Calculated properties

| crystal | case | method | remark | result |
|---|---|---|---|---|
| Ga dangling bond back-bonded to three N atoms near the Si3N4/GaN(1-100) interface | 0.7 Å into the GaN from interface 1, total charge 0, reaction: Ga• + H2 → Ga-H + H | r²SCAN+rVV10 | one path at one site in one model; the end was held apart, and is no minimum; not checked against measurements | reaction energy (final less initial state) 1.08 eV |
| trisilylamine adsorbed on bare Cu2O(111) | molecular adsorption, coverage 0.81 nm⁻² | r²SCAN+rVV10 | partly dissociated, with a bond stretched by over 18%; the surface is metastable, as it has a lower form; at best metastable, as a reacted form is lower in r2SCAN+rVV10 | shortest bond from adsorbate Si to surface Cu 2.74 Å; shortest bond from adsorbate Si to surface O 1.70 Å; shortest bond from adsorbate H to surface Cu 1.57 Å; largest change in Si-H bond length on adsorption 0.296 Å; largest change in Si-N bond length on adsorption 0.024 Å |